Calculations on LiBaHSe (space group P4/nmm) (carriers: holes, per-atom: 0.02) with r2SCAN yield a superconducting Tc at 0.02 holes/atom (r2SCAN) of 0.0 K, a r2SCAN-based critical temperature for superconductivity in anisotropic theory under p-type doping of 0.02 holes per atom of 0.0 K, a r2SCAN electron-phonon coupling constant λ at a doping of 0.02 holes per atom of 0.20 and a r2SCAN ωln for hole doping of 0.02 per atom of 17.2 meV.